Computed values

- the aqueous conversion of [Bi(H2O)8]³⁺ (square antiprismatic, singlet) to [Bi(H2O)7]³⁺ (capped trigonal prismatic, singlet), balanced by liquid water: PBE0-D3(BJ)/SMD//B3LYP-D4 with no outer waters (remark: not checked against measurements) standard Gibbs energy change at 25 °C 12.4 kJ/mol
- the aqueous conversion of [Ca(NH3)(H2O)7]²⁺ (square antiprismatic, singlet) to [Ca(NH3)(H2O)6]²⁺ (capped octahedral, singlet), balanced by liquid water: PBE0-D3(BJ)/SMD//B3LYP-D4 with no outer waters (remark: not checked against measurements) standard Gibbs energy change at 25 °C -0.2 kJ/mol
- aqueous conversion of [Cu(C3H2O4)2(H2O)]³⁻ (T-shaped, singlet, ligand bound by 2 carboxyl O) to [Cu(C3H2O4)2(H2O)]³⁻ (tetrahedral, singlet, ligand bound by 3 carboxyl O), ligand, in any protonation state: malonate: ωB97M-V/SMD//B3LYP-D4 with no outer waters (remark: not checked against measurements) standard Gibbs energy change at 25 °C 2.2 kJ/mol
- aqueous conversion of [HfCl4(H2O)2] (octahedral, singlet) to [HfCl4(H2O)4] (dodecahedral, singlet), mass-balanced with liquid-phase water: ωB97M-V/SMD//B3LYP-D4 with 12 explicit outer waters and a learned potential's vibrations (remark: not checked against measurements; unsure by about 10 kJ/mol) standard Gibbs energy change at 25 °C 36.0 kJ/mol
- aqueous conversion of [Ce(NH3)(H2O)8]³⁺ (capped square antiprismatic, doublet) to [Ce(NH3)(H2O)7]³⁺ (square antiprismatic, doublet), mass-balanced with liquid-phase water: ωB97M-V/SMD//B3LYP-D4 with 12 explicit outer waters and a learned potential's vibrations (remark: not checked against measurements; unsure by about 10 kJ/mol) standard Gibbs energy change at 25 °C 7.0 kJ/mol
- aqueous conversion of [Ge(HPO4)(OH)4]²⁻ (trigonal bipyramidal, singlet, ligand bound by 1 phosphoryl O, protonated at phosphoryl O) to [Ge(PO4)(OH)3]²⁻ (trigonal bipyramidal, singlet, ligand bound by 2 phosphoryl O), balanced by liquid water; ligand, in any protonation state: phosphate: ωB97M-V/SMD//B3LYP-D4 with no outer waters (remark: not checked against measurements) standard Gibbs energy change at 25 °C 5.4 kJ/mol
- aqueous conversion of [Ga(C4H4O5)(H2O)3]⁺ (octahedral, singlet, ligand bound by 1 alcohol OH and 2 carboxyl O, protonated at coordinated alcohol O) to [Ga(C4H4O5)(H2O)4]⁺ (octahedral, singlet, ligand bound by 1 alcohol O and 1 carboxyl O, protonated at carboxyl O), balanced by liquid water; ligand, in any protonation state: L-malate: ωB97M-V/SMD//B3LYP-D4 with no outer waters (remark: not checked against measurements) standard Gibbs energy change at 25 °C 2.7 kJ/mol
- aqueous conversion of [Cu(C2H7NO)2(H2O)2]²⁺ (octahedral, doublet, ligand bound by 2 alcohol OH and 2 amine N, protonated at coordinated alcohol O ×2) to [Cu(C2H7NO)2(H2O)]²⁺ (square pyramidal, doublet, ligand bound by 2 alcohol OH and 2 amine N, protonated at coordinated alcohol O ×2), balanced by liquid water; ligand, in any protonation state: ethanolamine: PBE0-D3(BJ)/SMD//B3LYP-D4 with no outer waters (remark: not checked against measurements) standard Gibbs energy change at 25 °C -1.0 kJ/mol
- the aqueous conversion of [Hf(C2O4)(OH)2(H2O)3] (pentagonal bipyramidal, singlet, ligand bound by 2 carboxyl O) to [Hf(C2O4)(OH)2(H2O)4] (dodecahedral, singlet, ligand bound by 2 carboxyl O), balanced by liquid water; ligand, in any protonation state: oxalate: LC-ωPBE-D3(BJ)/SMD//B3LYP-D4 with no outer waters (remark: not checked against measurements) standard Gibbs energy change at 25 °C 35.6 kJ/mol
- aqueous conversion of [Ga(C6H5O2)(H2O)4]²⁺ (octahedral, singlet, ligand bound by 1 phenolic O and 1 phenolic OH, protonated at coordinated phenolic O) to [Ga(C6H5O2)(H2O)5]²⁺ (octahedral, singlet, ligand bound by 1 phenolic O, protonated at phenolic O), balanced by liquid water; ligand, in any protonation state: catecholate: ωB97M-V/SMD//B3LYP-D4 with 12 explicit outer waters and a learned potential's vibrations (remark: not checked against measurements; unsure by about 10 kJ/mol) standard Gibbs energy change at 25 °C 18.0 kJ/mol
- aqueous conversion of [Ge(H2O)4]²⁺ (distorted seesaw, singlet) to [Ge(H2O)3]²⁺ (trigonal pyramidal, singlet), mass-balanced with liquid-phase water: LC-ωPBE-D3(BJ)/SMD//B3LYP-D4 with no outer waters (remark: not checked against measurements) standard Gibbs energy change at 25 °C 2.9 kJ/mol
- aqueous conversion of [Fe(NO3)(H2O)5]⁺ (octahedral, quintet, ligand bound by 1 O) to [Fe(NO3)(H2O)4]⁺ (octahedral, quintet, ligand bound by 2 O), balanced by liquid water; ligand, in any protonation state: nitrate: ωB97M-V/SMD//B3LYP-D4 with no outer waters (remark: not checked against measurements) standard Gibbs energy change at 25 °C 6.5 kJ/mol
- aqueous conversion of [Bi(NH2OH)(H2O)7]³⁺ (dodecahedral, singlet, ligand bound by 1 O on N, protonated at amine N) to [Bi(NH2OH)(H2O)8]³⁺ (tricapped trigonal prismatic, singlet, ligand bound by 1 amine N, protonated at O on N), balanced by liquid water; ligand, in any protonation state: hydroxylamine: r2SCAN-D4/SMD//B3LYP-D4 with no outer waters (remark: not checked against measurements) standard Gibbs energy change at 25 °C 23.2 kJ/mol
- aqueous conversion of [Ni(NH3)3(OH)(H2O)2]⁺ (octahedral, triplet) to [Ni(NH3)3(OH)]⁺ (square planar, singlet), mass-balanced with liquid-phase water: LC-ωPBE-D3(BJ)/SMD//B3LYP-D4 with no outer waters (remark: not checked against measurements) standard Gibbs energy change at 25 °C -5.9 kJ/mol
- aqueous conversion of [Sn(H2O)6]⁴⁺ (octahedral, singlet) to [Sn(H2O)7]⁴⁺ (capped trigonal prismatic, singlet), mass-balanced with liquid-phase water: LC-ωPBE-D3(BJ)/SMD//B3LYP-D4 with no outer waters (remark: not checked against measurements) standard Gibbs energy change at 25 °C 16.9 kJ/mol
- aqueous conversion of [Mn(C3H4N2)(OH)(H2O)4]⁺ (distorted octahedral, sextet, ligand bound by 1 ring N, protonated at ring N) to [Mn(C3H4N2)(OH)(H2O)3]⁺ (trigonal bipyramidal, sextet, ligand bound by 1 ring N, protonated at ring N), balanced by liquid water; ligand, in any protonation state: imidazole: PBE0-D3(BJ)/SMD//B3LYP-D4 with no outer waters (remark: not checked against measurements) standard Gibbs energy change at 25 °C -7.4 kJ/mol